Simulation summary

Task: estimate the PET-OMAD-S (machine-learned potential) result for monoclinic Sn3Ge3SiC (Pm).
Answer: shear modulus (Hill average) 15.34 GPa, Young's modulus (Hill average) 39.75 GPa, highest zone-centre vibration of the computed cell 782.3 cm⁻¹, Poisson's ratio (Hill average) 0.295, longitudinal speed of sound in a polycrystal 3.125 km/s and transverse speed of sound in a polycrystal 1.684 km/s

Task: estimate the evGW@r2SCAN result for monoclinic As4Se3Te3 (Cm) (-3% biaxial strain in the (100) plane).
Answer: calculated smallest direct gap 0.817 eV

Q: What does DFT-PBEsol give for orthorhombic Pd2Ta (Immm) (-1.5% biaxial strain in the (100) plane)?
A: The density of states within about 0.2 eV of the Fermi level is 0.574 states/eV per atom, the mean Fermi velocity is 5.073 10⁵ m/s, the energy relative to the unstrained cell is 7.282 meV/atom and the mean in-plane stress, positive in tension is -4.940 GPa.

Q: What does DFT-PBEsol give for monoclinic Au2Pt (C2/m)?
A: The density of states within about 0.2 eV of the Fermi level is 0.517 states/eV per atom.

Q: What does DFT-PBEsol give for cubic AlMgCu6 (Fm-3m)?
A: The bulk modulus is 134 GPa.

Task: estimate the DFT-PBEsol result for rhombohedral Cd3MgSeTe3 (R3m) (+1.2% shear strain between [11-20] and [0001]) (remark: without LO-TO splitting).
Answer: highest zone-center phonon 249 cm⁻¹

Task: estimate the DFT-PBEsol result for cubic SnCuMg2 (F-43m) (remark: without LO-TO splitting).
Answer: highest zone-center phonon 253 cm⁻¹

Q: What does PET-OMat-S (machine-learned potential) give for LaRuSn (P4/nmm)?
A: The volume is 25.5 Å³ per atom.

Q: What does DFT-PBEsol give for B1 AlN (-1% biaxial strain in the (111) plane)?
A: The calculated band gap is 4.53 eV.
As measured, unstrained AlN (wurtzite, P63mc) has a band gap of 6.02 eV (298 K).

Task: estimate the BEEF-vdW result for tetragonal Al7Cu (P4/mmm).
Answer: calculated band gap 0.00 eV

Q: What does DFT-r2SCAN give for tetragonal NiFe7N2 (I4/mmm)?
A: The magnetic moment is 1.95 μB per atom.

Task: estimate the DFT-PBEsol result for corundum-type V2O3 (R-3c) (-1.2% biaxial strain in the (10-10) plane) (remark: doubtful).
Answer: lowest optical phonon at the zone centre (negative if imaginary) 220.2 cm⁻¹